DFT results

When an O atom (neighbours Ga at 1.91 Å (which has 4 O), In at 2.21 Å (6 O), In at 2.21 Å (5 O), In at 2.25 Å (5 O)) in a-InGaO (In:Ga = 3:1) (melt-quench model no. 8, without defects, 1 eV smearing, energy calibration from the experimental ZnO peak position) is calculated with r2SCAN with half a core hole (remark: not checked against measurements; a learned potential made the glass), the cross section at the 1st of 2 maxima in the O K-edge NEXAFS spectrum is 1.08 Mb and the maximum cross-section σ_max of O K-edge absorption peak 2 of 2 is 0.96 Mb. When the Si primary knock-on atom (PKA) in hexagonal SiC (silicon carbide) [P6_3mc] (4H polytype, PKA on one of the inequivalent sites with 4 C nearest neighbors, 192-atom supercell at 0 K, recoil along [1 -0.61 -0.39 0.7], 33° from the direction to a bonded neighbor, impact parameter 0.7 Å with the Si atom 3.0 Å ahead, single trajectory at a PKA energy of 81 eV) is calculated with r2SCAN (remark: not checked against measurements), the E_stored (relaxed defect configuration) is 6.46 eV. We ran HSE06 ΔSCF on r2SCAN+rVV10 geometries on an In atom (in CH4InO; bonded to O and C, and to 2 O of the surface) of the adsorbed product of the step O-InMe2* + H2O → O-InMe(OH)* + CH4 (earlier: InMe3 binds at O-H and loses Me as CH4) on hydroxyl-terminated bixbyite In2O3(111) with 3.4 bridging OH groups per square nanometer (surface coverage 0.56 nm⁻²) (remark: not checked against measurements; the product may have lower forms) and found that its In 3d5/2 BE shift (ref. In with 3 C neighbors in InMe3 gas) is -1.21 eV. When a Ge dangling bond (backed by three Ge) near the interface of HfO2 on Ge(001) (0.7 Å into the Ge from interface 2, the lower (001) face of Ge against HfO2, total charge +1, reaction: Ge-H → bare Ge + H in a nearby bond) is calculated with HISS (remark: one path at one site in one model; an end point may not be fully relaxed; a carrier stays in the bands, so the reacting atoms have another charge; not checked against measurements), the activation barrier in the forward direction is 1.91 eV. We ran optB88-vdW//rev-vdW-DF2 on atomic Cl adsorbed on Ni/Si-terminated NiSi(111) precovered with 1.9 (EtCp) per nm² (1.54 nm² cell) (remark: the same calculation in rev-vdW-DF2 missed its lab check on clean surfaces; the clean surface's cell may differ in width) and found that its ΔE_ads relative to the clean surface (positive = weaker adsorption) is -0.12 eV. We ran HSE06 on the Sr(Zr)-H(i) complex in monoclinic zirconium dioxide [P2_1/c] (ground-state configuration in each charge state) (remark: the pair may not be bound; not checked against measurements) and found that its ΔEf (q = -3, EF = E_VBM) at a hydrostatic volume change ΔV/V0 = -1.5% is 315 meV, its ΔEf (q = -3, EF = E_VBM) at a hydrostatic volume change ΔV/V0 = +1.5% is -270 meV, its E_form(ε_biax = +2%) − E_form(ε_biax = 0), (001) plane, q = -3, EF = EV is -626 meV, its change in defect formation energy at -1% strain under uniaxial stress along [100], charge state -3, Fermi level at the VBM is 168 meV and its change in defect formation energy at +1% strain under uniaxial stress along [100], charge state -3, Fermi level at the VBM is -172 meV. We ran ωB97M-V/SMD//B3LYP-D4 on the second intermediate in the aqueous cleavage of the Si-O bond of Si(OSi(OH)3)F2-OSi(OH)3 (a cluster model of SiO2) by acid hydrolysis with H3O⁺ (3 further explicit waters, etchant at 1 mol/L, associative path; at this point: adduct) and found that its Si-O WBO (bond to leaving group) is 0.45, its IAO charge on the central Si atom is 2.02 e and its leaving-oxygen IAO charge is -0.85 e. When As at the Σ3 (112)[1-10] symmetric tilt grain boundary of bcc Mo (most compressed Mo substitutional site, solute coverage 1/0.73 nm⁻²) is calculated with r2SCAN (remark: this method missed its lab check), the segregation energy ΔE_seg from a bulk Mo substitutional site (negative if bound) is -0.01 eV.